formula; system; method; average O–Al bond length (3 bonds of the defect O, 72-site supercell, single k-point) [Å]
wurtzite aluminium nitride; O–Ge defect pair (O_{N}–Ge_{Al}), q = -2, point group Cs; PBEsol at r²SCAN's lattice; 1.809